DFT results

1. clean GaAs(001)-(2×4)β2, neutral S atom on As's site, 2.55 nm² supercell: HSE06-D3(BJ)//r2SCAN+rVV10 (remark: r2SCAN+rVV10 missed its lab check; the reference has a trapped carrier, so it depends on that one's depth) layer-7-to-top-layer segregation energy, negative if favourable -0.58 eV, segregation energy from the seventh atomic layer to the third atomic layer (a fourfold site) (negative if favourable) -0.52 eV, ΔE_seg(7→5), negative = favourable -0.27 eV